Calculated properties

* SbO2At (Cmcm, orthorhombic), +2% biaxial strain in the (001) plane: optB86b-vdW density of states within about 0.2 eV of the Fermi level 0.433 states/eV per atom
* SrSi2 (P6_3/mmc, hexagonal): DFT-HSE06 density of states within about 0.2 eV of the Fermi level 0.238 states/eV per atom
* Sb2Te3 (I41md): DFT-PBEsol density of states within about 0.2 eV of the Fermi level 0.205 states/eV per atom
* Zn3Rh2La (P6/mmm, hexagonal): sX-LDA density of states within about 0.2 eV of the Fermi level 0.376 states/eV per atom
* ordered W1.5Mo0.5Co (Fmm2, orthorhombic), on the lattice of Nb3MoCo2: MS1 density of states within about 0.2 eV of the Fermi level 0.951 states/eV per atom
* Ti3Ge5As (C2, monoclinic): DFT-r2SCAN density of states within about 0.2 eV of the Fermi level 0.343 states/eV per atom
* Pt5Zn (Cmmm): r2SCAN+SOC density of states within about 0.2 eV of the Fermi level 0.795 states/eV per atom
* SnHf4C2Se (P-6m2, hexagonal): DFT-HSE06 density of states within about 0.2 eV of the Fermi level 0.266 states/eV per atom
* PtRhRuW (Pmmm, orthorhombic): optB88-vdW density of states within about 0.2 eV of the Fermi level 0.857 states/eV per atom, mean Fermi velocity 3.670 10⁵ m/s
* Hf2CSb (P63/mmc): DFT-PBEsol density of states within about 0.2 eV of the Fermi level 0.444 states/eV per atom, shear modulus (Hill average) 70.62 GPa, Young's modulus (Hill average) 183.8 GPa, elastic constant C11 210.1 GPa, elastic constant C12 126.8 GPa, elastic constant C13 112.7 GPa
* Au2BaBP (I4mm, tetragonal): DFT-r2SCAN density of states within about 0.2 eV of the Fermi level 0.281 states/eV per atom, Drude plasma energy (mean over directions) 2.729 eV, Drude plasma energy (in the basal plane) 3.293 eV, Drude plasma energy (along c) 0.814 eV, resistivity times mean free path, ρλ (mean over directions) 35.69 10⁻¹⁶ Ω m², resistivity times mean free path, ρλ (in the basal plane) 25.88 10⁻¹⁶ Ω m²
* Ti2O (Pnnm): DFT-r2SCAN density of states within about 0.2 eV of the Fermi level 0.341 states/eV per atom, Drude plasma energy (mean over directions) 2.821 eV, resistivity times mean free path, ρλ (mean over directions) 22.61 10⁻¹⁶ Ω m²